Computed values

gaseous LaCl3(SMe2), name: trichloro(dimethyl sulfide)lanthanum by ωB97M-V without VV10//ωB97X-D3(BJ) -> μ 3.24 D
gaseous Nb(NEt2)5 by PBE0-D3(BJ) -> electric dipole moment 0.67 D, HOMO level -5.35 eV, calculated E_LUMO − E_HOMO 4.72 eV, E_ZPE 1830.8 kJ mol⁻¹, entropy at 298 K and standard pressure 881 J/(mol K), harmonic ν̃ of the most intense IR band 2996 cm⁻¹
gaseous TaF5(OMe2), name: (dimethyl ether)pentafluorotantalum by ωB97M-V without VV10//ωB97X-D3(BJ) -> μ 5.35 D
gaseous Sb(tBu)3 by PBE0-D3(BJ) -> electric dipole moment 0.90 D, HOMO level -5.87 eV, calculated E_LUMO − E_HOMO 5.63 eV, E_ZPE 956.5 kJ mol⁻¹, entropy at 298 K and standard pressure 560 J/(mol K), harmonic ν̃ of the most intense IR band 3012 cm⁻¹
gaseous SiHCl3 by ωB97X-D3(BJ) -> dipole moment μ 0.83 D
gaseous As(SH)2, name: bis(sulfanyl)arsenic by ωB97M-V without VV10//ωB97X-D3(BJ) -> μ 1.60 D
gaseous Te(SH)2, name: bis(sulfanyl)tellurium by ωB97M-V without VV10//ωB97X-D3(BJ) -> μ 0.49 D
gaseous Ti(C10H19BN)Cl3, from the crystal with space group P21/c, 4 formula units per primitive cell by rev-vdW-DF2 -> dipole moment μ 5.54 D, Ti-Cl bond length (avg.) 2.237 Å, Ti-B bond length (avg.) 2.528 Å, Ti-C bond length (avg.) 2.351 Å, Ti-N bond length (avg.) 2.350 Å
gaseous MoO(OSi(CH3)(OSiH3)2)Cl3 by ωB97X-D3(BJ) -> dipole moment μ 4.22 D
gaseous Si(CH3)2(N(CH3)2)2 by ωB97X-D3(BJ) -> dipole moment μ 0.10 D
Rb + Y system (two neutral atoms in free space), positive sign corresponds to δ+ on Y, lowest electronic state obtained by scalar-relativistic r²SCAN -> electric dipole moment at an internuclear distance of 1.3 Å -0.22 D, electric dipole moment at an internuclear distance of 1.4 Å -0.11 D, electric dipole moment at an internuclear distance of 1.5 Å -0.19 D, electric dipole moment at an internuclear distance of 1.6 Å -0.84 D, electric dipole moment at an internuclear distance of 1.8 Å -1.65 D, electric dipole moment at an internuclear distance of 2 Å -2.76 D
gaseous AlCl2F by PBE0-D3(BJ) -> dipole moment μ 0.49 D, HOMO energy -9.66 eV, calculated frontier orbital energy gap 8.12 eV, ZPVE 15.2 kJ mol⁻¹, entropy S°(T) at T = 298 K 311 J/(mol K)
gaseous SnF4(OMe2), name: (dimethyl ether)tetrafluorotin by ωB97M-V without VV10//ωB97X-D3(BJ) -> μ 6.30 D
an isolated pair of neutral Zr and Xe atoms, lowest electronic state found, positive if the Xe end is positive by scalar-relativistic r²SCAN -> electric dipole moment at an internuclear distance of 1.4 Å 0.14 D, electric dipole moment at an internuclear distance of 1.5 Å -0.47 D, electric dipole moment at an internuclear distance of 1.6 Å -0.43 D, electric dipole moment at an internuclear distance of 1.8 Å 0.19 D, electric dipole moment at an internuclear distance of 2 Å 0.76 D, electric dipole moment at an internuclear distance of 2.2 Å 0.99 D
gaseous GaMe(SH), name: methyl(sulfanyl)gallium by ωB97M-V without VV10//ωB97X-D3(BJ) -> μ 1.57 D
gaseous MoO2(CH3N(CH3)NH)Cl by ωB97X-D3(BJ) -> dipole moment μ 7.06 D
gaseous AlCp3 by PBE0-D3(BJ) -> electric dipole moment 0.67 D, HOMO level -6.25 eV, calculated E_LUMO − E_HOMO 5.48 eV, E_ZPE 658.1 kJ mol⁻¹, entropy at 298 K and standard pressure 510 J/(mol K), harmonic ν̃ of the most intense IR band 823 cm⁻¹
Ar + Ga system (two neutral atoms in free space), positive sign corresponds to δ+ on Ga, lowest electronic state obtained by scalar-relativistic r²SCAN -> electric dipole moment at an internuclear distance of 1.8 Å -4.21 D, electric dipole moment at an internuclear distance of 2 Å -3.44 D, electric dipole moment at an internuclear distance of 2.2 Å -2.67 D, electric dipole moment at an internuclear distance of 2.4 Å -2.00 D, electric dipole moment at an internuclear distance of 2.6 Å -1.45 D, electric dipole moment at an internuclear distance of 2.8 Å -1.02 D
gaseous CrCl by PBE0-D3(BJ) -> electric dipole moment 5.22 D, HOMO level -6.07 eV, calculated E_LUMO − E_HOMO 3.39 eV, E_ZPE 2.4 kJ mol⁻¹, entropy at 298 K and standard pressure 251 J/(mol K), harmonic ν̃ of the most intense IR band 400 cm⁻¹
gaseous PMe2F by PBE0-D3(BJ) -> electric dipole moment 2.14 D, HOMO level -6.87 eV, calculated E_LUMO − E_HOMO 6.69 eV, E_ZPE 203.3 kJ mol⁻¹, entropy at 298 K and standard pressure 313 J/(mol K), harmonic ν̃ of the most intense IR band 775 cm⁻¹
gaseous Hf(C12H14NO)2(NMe2)2 (C12H14NO has SMILES CC([O-])=CC(C)=Nc1ccc(C)cc1), from the crystal with space group P21/c, 4 formula units per primitive cell by rev-vdW-DF2 -> dipole moment μ 3.94 D, Hf-O bond length (avg.) 2.057 Å, Hf-N bond length (avg.) 2.213 Å
Zn + I system (two neutral atoms in free space), positive sign corresponds to δ+ on I, lowest electronic state obtained by scalar-relativistic r²SCAN -> electric dipole moment at an internuclear distance of 0.7 Å 0.64 D, electric dipole moment at an internuclear distance of 0.8 Å 0.36 D, electric dipole moment at an internuclear distance of 0.9 Å 0.69 D, electric dipole moment at an internuclear distance of 1 Å 1.33 D, electric dipole moment at an internuclear distance of 1.1 Å 1.56 D, electric dipole moment at an internuclear distance of 1.2 Å 1.50 D
gaseous SbOBr2, name: dibromooxoantimony by ωB97M-V without VV10//ωB97X-D3(BJ) -> μ 2.40 D
gaseous Si(NMe2)3(OPh) by PBE0-D3(BJ) -> electric dipole moment 1.33 D, HOMO level -6.12 eV, calculated E_LUMO − E_HOMO 5.85 eV, E_ZPE 906.6 kJ mol⁻¹, entropy at 298 K and standard pressure 609 J/(mol K), harmonic ν̃ of the most intense IR band 1030 cm⁻¹